Task: estimate the PBEsol result for GaAl5Cu2Ir8 (Amm2).
Answer: calculated band-gap energy 0.00 eV

Q: What does r2SCAN give for Hg2Zn2SeTe2S (P1)?
A: The calculated band-gap energy is 0.35 eV.

Task: estimate the PBEsol result for the (110) surface of CuInSn (F-43m) (4.5 Å film).
Answer: calculated band-gap energy 0.00 eV

Task: estimate the PBEsol result for the (001) surface of Sn2PdMg2 (I4_1/amd) (19.6 Å thin film).
Answer: calculated band-gap energy 0.00 eV